Relaxed structures from a DFT study of interstitial B at the Si core of the basal 90° Shockley partial in SiC (P63mc)

They can include metastable forms and reference structures, such as a clean host or a free molecule. Learned potentials proposed many of the starting structures, and made any amorphous part.

The defect in the dipole's cell (BC448Si448, charge +1), relaxed in r2SCAN:
897
Lattice="19.5304 -20.1947 -1.4829 17.7455 20.1947 1.5496 0 0 12.3107" pbc="T T T"
C 7.015 -2.979 -0.083
Si 5.338 -2.253 -0.1
C 19.109 -17.971 -0.02
Si 20.908 -17.345 -0.026
C 20.986 -15.451 -0.004
C 15.689 -15.427 -0.002
Si 17.465 -14.802 0.001
Si 22.779 -14.826 0
C 17.499 -12.909 0.018
C 22.815 -12.921 0.024
Si 15.736 -12.277 0.021
Si 21.042 -12.286 0.023
Si 26.389 -12.315 0.047
C 10.428 -10.414 0.025
C 15.735 -10.399 0.036
C 21.052 -10.391 0.04
Si 13.962 -9.779 0.036
Si 19.272 -9.761 0.042
Si 24.619 -9.748 0.048
C 8.648 -7.951 0.005
Si 10.42 -7.356 0.038
C 31.819 -5.32 0.041
Si 6.937 -4.852 -0.032
C 33.75 -2.817 0.011
C 28.175 -2.606 0.03
Si 31.987 -2.158 0.01
C 26.399 -10.396 0.052
C 13.94 -7.902 0.052
C 19.249 -7.864 0.058
C 24.616 -7.83 0.06
C 29.976 -7.827 0.058
Si 15.695 -7.26 0.059
Si 21.021 -7.232 0.062
Si 26.399 -7.18 0.063
C 10.413 -5.508 0.061
C 15.643 -5.377 0.081
C 20.967 -5.339 0.078
C 26.384 -5.255 0.073
Si 12.139 -4.819 0.083
Si 17.39 -4.729 0.083
Si 22.734 -4.694 0.081
Si 28.181 -4.585 0.051
C 12.084 -2.935 0.129
C 17.274 -2.836 0.103
C 22.617 -2.8 0.097
Si 15.478 -2.22 0.117
Si 20.786 -2.188 0.097
Si 26.223 -2.076 0.11
C 15.25 -0.335 0.143
C 20.568 -0.304 0.103
Si 18.759 0.323 0.107
Si 24.038 0.373 0.15
Si 10.321 -2.408 0.155
C 25.84 -0.217 0.231
Si 13.423 0.278 0.193
C 9.897 -0.574 0.451
C 8.311 -0.558 1.102
Si 7.893 -2.391 1.442
C 2.939 -0.318 1.421
C 29.632 -0.194 1.378
Si 4.766 0.293 1.37
C 4.941 2.184 1.434
Si 6.78 2.768 1.44
Si 18.25 -17.333 1.52
C 23.659 -15.47 1.535
C 18.329 -15.442 1.537
Si 14.831 -14.779 1.539
Si 20.112 -14.812 1.538
Si 7.767 -7.349 1.538
C 7.781 -5.495 1.522
C 4.443 -2.876 1.451
Si 2.721 -2.214 1.457
Si 34.684 -2.189 1.545
Si 29.213 -2.054 1.535
C 34.898 -0.295 1.523
Si 36.7 0.332 1.521
Si 31.426 0.385 1.478
C 31.587 2.272 1.526
Si 33.365 2.881 1.533
Si 28.152 3.03 1.542
C 6.821 4.677 1.496
Si 10.431 10.435 1.547
C 15.802 12.308 1.536
C 21.1 12.284 1.535
Si 17.588 12.93 1.532
Si 22.872 12.888 1.535
Si 12.246 12.969 1.536
C 17.65 14.823 1.513
C 22.911 14.764 1.513
Si 14.109 15.479 1.515
Si 19.441 15.451 1.506
C 19.563 17.348 1.476
Si 17.823 17.994 1.482
C 14.854 -12.898 1.556
C 20.151 -12.913 1.558
C 25.489 -12.944 1.578
Si 13.09 -12.272 1.557
Si 18.383 -12.284 1.56
Si 23.713 -12.295 1.569
C 13.087 -10.408 1.571
C 18.388 -10.395 1.577
C 23.725 -10.388 1.583
Si 11.312 -9.806 1.568
Si 16.612 -9.766 1.578
Si 21.942 -9.755 1.583
Si 27.291 -9.748 1.594
C 11.302 -7.946 1.577
C 16.587 -7.877 1.596
C 21.927 -7.85 1.598
C 27.297 -7.818 1.599
Si 13.053 -7.298 1.593
Si 18.35 -7.244 1.6
Si 23.705 -7.211 1.601
Si 29.081 -7.174 1.595
C 13.019 -5.426 1.618
C 18.293 -5.356 1.618
C 23.663 -5.31 1.615
C 29.095 -5.236 1.589
Si 9.544 -4.917 1.602
Si 14.751 -4.753 1.625
Si 20.05 -4.715 1.62
Si 30.929 -4.664 1.577
Si 25.442 -4.648 1.618
C 19.93 -2.821 1.635
C 31.005 -2.76 1.553
C 25.345 -2.747 1.639
Si 18.12 -2.202 1.641
Si 23.473 -2.157 1.639
C 17.912 -0.316 1.65
Si 21.393 0.34 1.645
C 10.509 2.085 1.647
C 15.932 2.202 1.641
C 21.233 2.231 1.622
C 26.415 2.397 1.619
Si 12.301 2.769 1.644
Si 17.692 2.838 1.627
Si 22.965 2.884 1.616
C 12.235 4.672 1.602
C 17.61 4.727 1.602
C 22.911 4.766 1.593
C 28.171 4.874 1.55
Si 8.627 5.287 1.561
Si 14.018 5.331 1.599
Si 19.373 5.367 1.595
Si 24.649 5.445 1.58
Si 29.944 5.453 1.551
C 8.636 7.22 1.556
C 13.991 7.239 1.577
C 19.337 7.259 1.577
C 24.637 7.31 1.57
C 29.951 7.319 1.566
Si 12.204 7.863 1.569
Si 17.556 7.88 1.574
Si 22.863 7.9 1.572
Si 28.177 7.927 1.565
C 12.207 9.777 1.553
C 17.55 9.771 1.556
C 22.854 9.77 1.56
Si 15.777 10.406 1.553
Si 21.087 10.399 1.554
Si 26.396 10.383 1.564
C 9.559 -3.087 1.666
C 14.651 -2.861 1.655
Si 12.867 -2.261 1.677
C 23.187 -0.28 1.661
Si 16.099 0.309 1.67
C 12.576 -0.378 1.759
Si 26.595 0.549 1.822
Si 10.704 0.185 1.89
Si 7.496 0.207 2.749
Si 28.807 0.541 2.848
C 5.625 -0.36 2.88
Si 6.937 -4.852 3.046
C 7.015 -2.979 2.995
Si 5.338 -2.253 2.978
C 32.244 -0.266 3.027
Si 2.083 0.321 2.969
C 7.687 2.106 2.969
C 2.246 2.213 2.991
Si 4.06 2.827 2.982
Si 5.932 5.333 3.036
C 20.293 14.807 3.049
Si 22.074 15.422 3.044
Si 16.786 15.463 3.049
C 16.905 17.361 3.027
C 19.107 -17.971 3.056
Si 20.907 -17.345 3.051
C 20.985 -15.451 3.073
C 15.686 -15.429 3.075
Si 17.463 -14.803 3.078
Si 22.778 -14.826 3.078
C 17.498 -12.91 3.096
C 22.815 -12.921 3.102
Si 15.735 -12.279 3.098
Si 21.042 -12.287 3.101
Si 26.389 -12.315 3.124
C 10.427 -10.417 3.104
C 15.735 -10.4 3.114
C 21.052 -10.391 3.118
C 26.399 -10.395 3.129
Si 13.962 -9.78 3.114
Si 19.272 -9.761 3.119
Si 24.619 -9.748 3.126
C 8.648 -7.952 3.083
C 13.94 -7.903 3.13
C 19.249 -7.864 3.136
C 24.615 -7.829 3.138
C 29.974 -7.824 3.135
Si 10.42 -7.356 3.116
Si 15.695 -7.26 3.137
Si 21.02 -7.232 3.139
Si 26.398 -7.179 3.14
C 10.413 -5.508 3.139
C 26.382 -5.255 3.15
C 31.817 -5.318 3.116
Si 28.176 -4.577 3.122
C 33.743 -2.814 3.087
C 28.164 -2.597 3.103
Si 31.978 -2.153 3.079
Si 34.047 0.347 3.051
C 34.208 2.237 3.069
C 28.991 2.392 3.061
Si 9.545 2.692 3.139
Si 30.759 2.94 3.066
Si 25.528 3 3.135
C 9.528 4.627 3.118
C 14.933 4.71 3.143
C 20.269 4.74 3.138
C 30.806 4.811 3.086
C 25.529 4.852 3.117
Si 11.319 5.296 3.131
Si 16.705 5.354 3.137
Si 22.021 5.387 3.131
Si 27.286 5.482 3.089
C 11.31 7.22 3.11
C 16.67 7.252 3.116
C 21.993 7.271 3.115
C 27.29 7.335 3.102
Si 9.531 7.864 3.096
Si 14.883 7.872 3.113
Si 20.216 7.886 3.113
Si 25.513 7.919 3.109
C 9.537 9.789 3.085
C 14.882 9.772 3.094
C 20.206 9.768 3.096
C 25.509 9.776 3.104
Si 13.106 10.414 3.09
Si 18.438 10.403 3.092
Si 23.735 10.389 3.096
C 13.129 12.327 3.076
C 18.459 12.299 3.073
C 23.739 12.261 3.079
Si 14.924 12.941 3.072
Si 20.236 12.918 3.07
C 14.982 14.838 3.056
C 15.644 -5.376 3.159
C 20.966 -5.339 3.155
Si 12.139 -4.819 3.16
Si 17.39 -4.728 3.161
Si 22.733 -4.694 3.158
C 12.085 -2.935 3.207
C 17.276 -2.835 3.181
C 22.612 -2.799 3.175
Si 10.322 -2.408 3.233
Si 15.479 -2.219 3.195
Si 20.782 -2.186 3.175
Si 26.205 -2.075 3.179
C 15.252 -0.334 3.221
C 20.554 -0.303 3.183
Si 18.753 0.324 3.186
Si 23.981 0.374 3.206
C 13.242 2.17 3.195
C 18.594 2.216 3.169
C 23.837 2.267 3.157
Si 15.014 2.818 3.176
Si 20.342 2.855 3.16
C 25.754 -0.224 3.268
Si 13.424 0.278 3.271
C 9.898 -0.574 3.529
C 8.312 -0.558 4.179
C 29.643 -0.217 4.415
Si 4.766 0.293 4.447
C 4.442 -2.876 4.529
Si 7.893 -2.391 4.52
Si 2.72 -2.214 4.535
C 2.938 -0.318 4.498
C 4.941 2.184 4.512
Si 6.78 2.768 4.518
C 18.018 19.89 4.538
Si 18.251 -17.333 4.597
C 23.658 -15.47 4.612
C 18.329 -15.442 4.614
Si 14.828 -14.783 4.616
Si 20.113 -14.812 4.615
C 14.853 -12.901 4.634
C 20.151 -12.913 4.636
Si 13.089 -12.274 4.635
Si 18.383 -12.284 4.637
Si 23.713 -12.295 4.646
C 13.086 -10.409 4.649
Si 11.312 -9.807 4.645
Si 7.768 -7.35 4.616
C 7.781 -5.495 4.599
C 31.005 -2.761 4.629
Si 34.681 -2.189 4.619
Si 29.216 -2.06 4.607
C 34.891 -0.294 4.591
Si 36.696 0.332 4.594
Si 31.422 0.385 4.555
C 31.584 2.268 4.597
Si 33.363 2.88 4.607
Si 28.121 3.053 4.587
C 6.821 4.677 4.573
C 28.165 4.886 4.621
Si 8.627 5.287 4.639
Si 29.943 5.451 4.627
C 8.636 7.22 4.633
C 29.951 7.317 4.643
Si 12.203 7.863 4.647
Si 28.177 7.922 4.645
C 12.206 9.778 4.63
C 17.55 9.771 4.634
C 22.855 9.768 4.638
Si 10.43 10.437 4.624
Si 15.777 10.406 4.63
Si 21.087 10.398 4.632
Si 26.396 10.382 4.643
C 15.802 12.308 4.613
C 21.101 12.284 4.613
Si 17.588 12.93 4.609
Si 22.872 12.888 4.613
Si 12.245 12.971 4.612
C 17.649 14.823 4.59
C 22.911 14.764 4.591
Si 14.106 15.482 4.591
Si 19.441 15.451 4.583
C 19.562 17.348 4.554
Si 17.821 17.994 4.559
C 25.488 -12.944 4.656
C 18.388 -10.395 4.654
C 23.725 -10.388 4.661
Si 16.613 -9.766 4.656
Si 21.942 -9.755 4.66
Si 27.291 -9.748 4.672
C 11.302 -7.946 4.655
C 16.587 -7.877 4.673
C 21.927 -7.85 4.675
C 27.296 -7.816 4.677
Si 13.053 -7.299 4.67
Si 18.351 -7.244 4.677
Si 23.705 -7.21 4.679
Si 29.08 -7.174 4.671
C 13.019 -5.426 4.695
C 18.294 -5.356 4.696
C 23.663 -5.309 4.694
C 29.094 -5.23 4.664
Si 9.544 -4.917 4.679
Si 14.751 -4.753 4.703
Si 20.051 -4.714 4.698
Si 30.93 -4.664 4.652
Si 25.441 -4.647 4.693
C 9.559 -3.088 4.743
C 14.651 -2.86 4.732
C 19.931 -2.82 4.716
C 25.34 -2.747 4.714
Si 18.12 -2.201 4.721
Si 23.466 -2.153 4.716
C 17.913 -0.316 4.732
C 23.167 -0.277 4.74
Si 21.382 0.34 4.725
C 10.509 2.085 4.725
C 15.932 2.202 4.72
C 21.231 2.232 4.703
C 26.371 2.442 4.671
Si 12.302 2.769 4.722
Si 17.692 2.838 4.706
Si 22.964 2.886 4.696
C 12.235 4.672 4.679
C 17.61 4.727 4.681
C 22.912 4.766 4.674
Si 14.018 5.331 4.677
Si 19.373 5.367 4.675
Si 24.653 5.44 4.664
C 13.991 7.239 4.654
C 19.337 7.259 4.655
C 24.639 7.306 4.653
Si 17.556 7.88 4.652
Si 22.864 7.898 4.652
Si 12.867 -2.261 4.755
C 12.576 -0.378 4.837
Si 16.099 0.309 4.751
Si 26.472 0.584 4.779
Si 10.705 0.185 4.968
Si 28.6 0.628 5.609
Si 7.496 0.207 5.827
C 5.624 -0.36 5.957
Si 2.082 0.321 6.045
C 7.687 2.106 6.047
C 19.109 -17.97 6.133
Si 20.908 -17.345 6.129
Si 6.937 -4.852 6.123
C 7.015 -2.979 6.072
Si 5.338 -2.253 6.055
Si 31.983 -2.153 6.15
C 32.254 -0.266 6.1
Si 34.059 0.347 6.126
C 2.245 2.213 6.067
C 34.207 2.237 6.145
C 28.979 2.39 6.1
Si 4.06 2.827 6.059
Si 30.755 2.926 6.13
Si 5.932 5.333 6.114
Si 14.924 12.942 6.149
Si 20.236 12.918 6.148
C 14.981 14.839 6.132
C 20.293 14.807 6.126
Si 22.074 15.422 6.121
Si 16.786 15.463 6.126
C 16.903 17.361 6.103
C 20.985 -15.451 6.151
C 15.688 -15.428 6.153
Si 17.465 -14.802 6.155
Si 22.779 -14.826 6.155
C 17.498 -12.91 6.173
C 22.815 -12.92 6.179
Si 15.735 -12.278 6.175
Si 21.042 -12.286 6.178
Si 26.389 -12.315 6.202
C 10.428 -10.418 6.181
C 15.735 -10.4 6.19
C 21.052 -10.39 6.195
C 26.399 -10.395 6.207
Si 13.962 -9.78 6.191
Si 19.272 -9.76 6.197
Si 24.619 -9.748 6.203
C 8.649 -7.952 6.16
C 13.941 -7.903 6.207
C 19.25 -7.864 6.213
C 24.616 -7.828 6.215
C 29.974 -7.824 6.211
Si 10.421 -7.357 6.193
Si 15.695 -7.26 6.215
Si 21.021 -7.231 6.217
Si 26.399 -7.179 6.218
C 10.413 -5.509 6.216
C 15.644 -5.377 6.237
C 20.968 -5.338 6.234
C 26.384 -5.25 6.228
C 31.818 -5.319 6.192
Si 12.139 -4.819 6.238
Si 17.39 -4.728 6.239
Si 22.735 -4.692 6.237
Si 28.178 -4.586 6.202
C 33.744 -2.814 6.165
C 28.179 -2.58 6.189
Si 26.195 -2.063 6.245
C 18.596 2.216 6.249
C 23.843 2.267 6.241
Si 9.545 2.692 6.216
Si 20.345 2.854 6.241
Si 25.542 2.984 6.224
C 9.528 4.627 6.196
C 14.932 4.71 6.221
C 20.27 4.739 6.218
C 25.536 4.839 6.21
C 30.803 4.8 6.162
Si 11.319 5.296 6.209
Si 16.705 5.354 6.215
Si 22.022 5.386 6.212
Si 27.293 5.467 6.178
C 11.31 7.221 6.188
C 16.669 7.252 6.194
C 21.993 7.27 6.194
C 27.293 7.324 6.185
Si 9.53 7.865 6.173
Si 14.883 7.872 6.19
Si 20.216 7.885 6.191
Si 25.516 7.915 6.19
C 9.537 9.79 6.163
C 14.882 9.772 6.172
C 20.207 9.768 6.174
C 25.51 9.773 6.183
Si 13.106 10.414 6.167
Si 18.438 10.403 6.17
Si 23.737 10.387 6.174
C 13.129 12.328 6.153
C 18.459 12.299 6.151
C 23.74 12.259 6.157
C 12.084 -2.935 6.284
C 17.275 -2.836 6.259
C 22.617 -2.796 6.258
Si 10.321 -2.408 6.31
Si 15.479 -2.219 6.273
Si 20.785 -2.185 6.257
C 15.251 -0.334 6.3
C 20.564 -0.302 6.272
C 25.747 -0.21 6.31
Si 13.424 0.278 6.349
Si 18.757 0.324 6.27
Si 23.979 0.376 6.279
C 13.242 2.17 6.273
Si 15.014 2.818 6.255
C 9.898 -0.574 6.606
C 8.311 -0.558 7.257
B 28.406 0.008 7.431
Si 4.765 0.293 7.525
C 4.442 -2.876 7.606
Si 7.893 -2.391 7.598
Si 2.72 -2.214 7.612
C 2.937 -0.318 7.575
C 4.941 2.184 7.589
Si 6.78 2.768 7.595
C 19.561 17.348 7.631
Si 17.821 17.994 7.636
C 18.016 19.89 7.613
Si 18.255 -17.331 7.676
C 23.659 -15.47 7.69
C 18.33 -15.441 7.691
Si 14.837 -14.777 7.697
Si 20.114 -14.811 7.693
C 14.856 -12.897 7.712
C 20.151 -12.913 7.713
C 25.489 -12.944 7.733
Si 13.09 -12.273 7.712
Si 18.384 -12.283 7.715
Si 23.713 -12.295 7.724
C 13.087 -10.409 7.725
C 18.388 -10.395 7.732
C 23.725 -10.388 7.738
Si 11.313 -9.806 7.722
Si 16.613 -9.766 7.733
Si 21.942 -9.754 7.738
Si 27.291 -9.749 7.749
C 11.302 -7.946 7.732
Si 7.768 -7.349 7.693
Si 13.053 -7.298 7.747
Si 29.082 -7.178 7.749
C 7.781 -5.495 7.677
C 29.096 -5.233 7.744
Si 30.936 -4.677 7.731
C 31.024 -2.763 7.71
Si 34.684 -2.188 7.698
C 34.897 -0.294 7.67
Si 36.7 0.332 7.671
Si 31.507 0.391 7.65
C 31.58 2.273 7.679
Si 33.37 2.883 7.686
Si 28.162 2.995 7.685
C 6.821 4.677 7.651
C 28.178 4.845 7.707
Si 8.627 5.287 7.716
Si 24.655 5.436 7.746
Si 29.946 5.443 7.705
C 8.636 7.22 7.711
C 13.99 7.24 7.732
C 19.337 7.259 7.733
C 24.639 7.303 7.731
C 29.951 7.311 7.721
Si 12.203 7.863 7.725
Si 17.556 7.88 7.73
Si 22.865 7.897 7.73
Si 28.178 7.922 7.722
C 12.206 9.778 7.708
C 17.55 9.771 7.712
C 22.856 9.767 7.716
Si 10.43 10.436 7.701
Si 15.777 10.406 7.708
Si 21.088 10.398 7.71
Si 26.397 10.381 7.72
C 15.802 12.308 7.69
C 21.101 12.284 7.691
Si 17.588 12.93 7.686
Si 22.873 12.888 7.691
Si 12.246 12.969 7.689
C 17.649 14.823 7.667
C 22.911 14.763 7.668
Si 14.109 15.481 7.669
Si 19.441 15.451 7.66
C 16.587 -7.877 7.751
C 21.929 -7.849 7.753
C 27.297 -7.816 7.754
Si 18.351 -7.244 7.755
Si 23.707 -7.209 7.757
C 13.019 -5.426 7.773
C 18.294 -5.356 7.774
C 23.667 -5.306 7.772
Si 9.543 -4.917 7.757
Si 14.751 -4.753 7.78
Si 20.051 -4.714 7.776
Si 25.446 -4.643 7.774
C 9.559 -3.087 7.821
C 14.65 -2.861 7.81
C 19.931 -2.821 7.794
C 25.356 -2.734 7.798
Si 12.867 -2.261 7.833
Si 18.12 -2.202 7.799
Si 23.479 -2.154 7.8
Si 29.216 -2.161 7.75
C 17.913 -0.317 7.812
C 23.212 -0.276 7.836
C 29.8 -0.24 7.826
Si 16.099 0.309 7.829
Si 21.405 0.34 7.814
Si 26.541 0.512 7.838
C 10.509 2.085 7.803
C 15.933 2.202 7.798
C 21.24 2.231 7.785
C 26.434 2.365 7.757
Si 12.301 2.769 7.799
Si 17.693 2.838 7.785
Si 22.973 2.882 7.779
C 12.235 4.672 7.757
C 17.61 4.727 7.758
C 22.915 4.763 7.754
Si 14.018 5.331 7.754
Si 19.373 5.367 7.753
C 12.575 -0.378 7.915
Si 10.704 0.185 8.046
Si 7.495 0.207 8.905
C 5.624 -0.359 9.035
C 7.015 -2.979 9.15
Si 5.338 -2.253 9.132
Si 2.083 0.321 9.124
C 7.686 2.106 9.125
C 2.245 2.213 9.145
Si 4.06 2.827 9.137
C 19.11 -17.97 9.212
Si 20.909 -17.344 9.207
C 20.986 -15.45 9.228
C 15.691 -15.426 9.232
Si 17.467 -14.801 9.234
Si 22.779 -14.826 9.233
C 8.648 -7.951 9.238
Si 6.937 -4.852 9.201
C 33.754 -2.818 9.244
Si 31.998 -2.153 9.247
C 32.299 -0.266 9.199
Si 34.081 0.346 9.218
C 34.213 2.238 9.224
C 29.007 2.4 9.244
Si 30.785 2.95 9.234
C 30.812 4.814 9.244
Si 5.932 5.333 9.191
C 9.537 9.79 9.24
C 14.882 9.772 9.249
Si 13.106 10.414 9.244
Si 18.438 10.403 9.247
C 13.129 12.327 9.23
C 18.459 12.299 9.228
C 23.74 12.259 9.235
Si 14.924 12.941 9.226
Si 20.236 12.918 9.225
C 14.982 14.838 9.209
C 20.293 14.807 9.204
Si 22.074 15.422 9.199
Si 16.787 15.462 9.203
C 16.905 17.361 9.181
C 17.499 -12.909 9.251
C 22.815 -12.92 9.257
Si 15.737 -12.276 9.253
Si 21.043 -12.286 9.256
Si 26.389 -12.315 9.279
C 10.428 -10.417 9.258
C 15.735 -10.399 9.268
C 21.052 -10.39 9.273
C 26.399 -10.395 9.285
Si 13.962 -9.78 9.268
Si 19.272 -9.761 9.274
Si 24.619 -9.749 9.281
C 13.94 -7.902 9.284
C 19.25 -7.864 9.291
C 24.615 -7.83 9.293
C 29.975 -7.826 9.289
Si 10.42 -7.356 9.27
Si 15.695 -7.26 9.292
Si 21.021 -7.231 9.295
Si 26.398 -7.182 9.296
C 10.413 -5.508 9.294
C 15.643 -5.377 9.314
C 20.968 -5.339 9.311
C 26.383 -5.257 9.307
C 31.821 -5.321 9.272
Si 12.139 -4.819 9.316
Si 17.39 -4.729 9.317
Si 22.736 -4.693 9.315
Si 28.18 -4.601 9.294
C 17.274 -2.837 9.336
C 22.62 -2.798 9.335
C 28.18 -2.63 9.287
Si 20.787 -2.188 9.334
Si 26.235 -2.081 9.342
C 20.571 -0.304 9.348
Si 18.761 0.323 9.347
Si 29.044 0.579 9.266
C 18.599 2.215 9.326
C 23.868 2.262 9.318
Si 9.544 2.692 9.294
Si 15.014 2.818 9.332
Si 20.347 2.854 9.319
Si 25.571 2.963 9.309
C 9.527 4.627 9.273
C 14.932 4.71 9.299
C 20.27 4.739 9.295
C 25.546 4.823 9.277
Si 11.319 5.296 9.287
Si 16.705 5.354 9.293
Si 22.023 5.385 9.289
Si 27.298 5.464 9.251
C 11.31 7.221 9.265
C 16.669 7.252 9.272
C 21.992 7.269 9.271
C 27.294 7.322 9.257
Si 9.53 7.864 9.251
Si 14.883 7.872 9.268
Si 20.216 7.885 9.269
Si 25.518 7.915 9.265
C 20.207 9.768 9.252
C 25.511 9.773 9.26
Si 23.737 10.387 9.252
C 12.084 -2.935 9.362
Si 10.321 -2.408 9.388
Si 15.478 -2.22 9.35
C 15.25 -0.335 9.377
C 25.912 -0.206 9.431
Si 13.423 0.278 9.426
Si 24.059 0.376 9.377
C 13.242 2.17 9.35
C 9.897 -0.574 9.684
C 8.311 -0.558 10.335
Si 4.765 0.293 10.603
C 4.442 -2.876 10.684
Si 7.893 -2.391 10.675
Si 2.72 -2.214 10.69
C 2.938 -0.318 10.653
C 29.7 -0.23 10.737
Si 31.488 0.376 10.736
C 4.941 2.184 10.667
Si 6.78 2.768 10.673
C 6.821 4.677 10.729
C 17.649 14.823 10.745
C 22.911 14.764 10.746
Si 14.112 15.479 10.748
Si 19.441 15.451 10.738
C 19.562 17.348 10.709
Si 17.822 17.994 10.714
C 18.017 19.891 10.692
Si 18.255 -17.332 10.755
C 23.659 -15.47 10.768
C 18.331 -15.441 10.77
Si 14.835 -14.776 10.774
Si 20.114 -14.811 10.771
C 14.856 -12.896 10.789
C 20.152 -12.913 10.791
C 25.489 -12.944 10.811
Si 13.091 -12.271 10.791
Si 18.384 -12.283 10.793
Si 23.713 -12.295 10.802
C 13.087 -10.407 10.804
C 18.388 -10.395 10.81
C 23.725 -10.388 10.816
Si 11.312 -9.805 10.8
Si 16.613 -9.766 10.811
Si 21.942 -9.755 10.816
Si 27.291 -9.749 10.827
C 11.302 -7.946 10.81
C 16.587 -7.877 10.828
C 21.928 -7.85 10.831
C 27.297 -7.819 10.833
Si 7.767 -7.349 10.771
Si 13.053 -7.298 10.825
Si 18.35 -7.244 10.833
Si 23.706 -7.21 10.835
Si 29.083 -7.18 10.83
C 7.781 -5.494 10.754
C 23.666 -5.308 10.849
C 29.1 -5.244 10.826
Si 9.543 -4.917 10.834
Si 30.936 -4.671 10.811
C 31.018 -2.768 10.788
Si 34.688 -2.189 10.779
Si 29.228 -2.083 10.796
C 34.908 -0.295 10.759
Si 36.705 0.332 10.755
C 31.597 2.269 10.764
Si 33.375 2.883 10.768
Si 28.157 3.04 10.795
C 12.235 4.672 10.835
C 17.609 4.727 10.835
C 22.917 4.761 10.828
C 28.177 4.876 10.786
Si 8.627 5.287 10.794
Si 14.018 5.331 10.832
Si 19.372 5.367 10.829
Si 24.659 5.431 10.817
Si 29.948 5.455 10.787
C 8.636 7.22 10.789
C 13.99 7.239 10.81
C 19.336 7.259 10.81
C 24.641 7.3 10.804
C 29.953 7.319 10.799
Si 12.203 7.863 10.802
Si 17.556 7.88 10.807
Si 22.866 7.896 10.806
Si 28.178 7.923 10.799
C 12.207 9.778 10.786
C 17.55 9.771 10.789
C 22.856 9.767 10.793
Si 10.43 10.435 10.779
Si 15.777 10.406 10.785
Si 21.088 10.398 10.787
Si 26.397 10.382 10.797
C 15.802 12.308 10.768
C 21.101 12.283 10.768
Si 17.588 12.93 10.764
Si 22.873 12.888 10.768
Si 12.247 12.967 10.768
C 13.019 -5.426 10.85
C 18.294 -5.357 10.851
Si 14.751 -4.753 10.858
Si 20.051 -4.715 10.853
Si 25.445 -4.646 10.853
C 9.559 -3.087 10.898
C 14.65 -2.861 10.887
C 19.93 -2.823 10.869
C 25.357 -2.74 10.875
Si 12.866 -2.261 10.91
Si 18.12 -2.203 10.875
Si 23.486 -2.158 10.875
C 17.912 -0.318 10.886
C 23.235 -0.278 10.903
Si 16.099 0.308 10.905
Si 21.417 0.34 10.882
C 10.508 2.085 10.88
C 15.932 2.202 10.875
C 21.245 2.23 10.858
C 26.429 2.395 10.856
Si 12.301 2.769 10.877
Si 17.692 2.838 10.861
Si 22.98 2.879 10.854
C 12.575 -0.378 10.992
Si 10.704 0.185 11.123
Si 26.649 0.555 11.054
Si 7.495 0.207 11.982
C 5.624 -0.359 12.113
Si 2.084 0.321 12.203
Si 28.837 0.555 12.15
C 7.686 2.106 12.202
C 2.246 2.213 12.224
Si 4.061 2.827 12.215
C 32.277 -0.271 12.278
Si 34.068 0.347 12.294
C 34.214 2.238 12.305
C 29.005 2.401 12.306
Si 30.771 2.945 12.307
C 30.811 4.815 12.32
Si 5.932 5.333 12.269
Si 27.293 5.475 12.331
C 11.31 7.22 12.343
C 16.669 7.252 12.349
C 21.992 7.27 12.346
C 27.291 7.331 12.337
Si 9.531 7.864 12.328
Si 14.883 7.872 12.346
Si 20.216 7.885 12.345
Si 25.515 7.918 12.341
C 9.537 9.789 12.318
C 14.882 9.772 12.327
C 20.206 9.768 12.329
C 25.51 9.776 12.336
Si 13.106 10.414 12.323
Si 18.438 10.403 12.325
Si 23.736 10.389 12.329
C 13.129 12.327 12.309
C 18.459 12.299 12.306
C 23.74 12.26 12.312
Si 14.924 12.94 12.305
Si 20.236 12.918 12.303
C 14.983 14.837 12.289
C 20.293 14.807 12.282
Si 22.074 15.422 12.276
Si 16.788 15.462 12.282
C 16.908 17.36 12.26
C 13.242 2.17 12.428
C 18.597 2.215 12.4
C 23.858 2.263 12.398
Si 9.544 2.692 12.372
Si 15.014 2.818 12.409
Si 20.345 2.854 12.392
Si 25.557 2.977 12.389
C 9.527 4.627 12.351
C 14.932 4.71 12.376
C 20.269 4.739 12.37
C 25.539 4.836 12.358
Si 11.319 5.296 12.364
Si 16.705 5.354 12.37
Si 22.022 5.386 12.363
C 18.021 19.89 13.774
